Simulation summary

crystal, symmetry, case, method, "distance from the As atom to its nearest neighbour, Te (charge 0) [Å]", displacement of the As atom from the lattice site (charge 0) [Å]
BiSbTe3, P2/m, "As on Sb's site, an ordered alloy", HSE06, 2.74, 0.03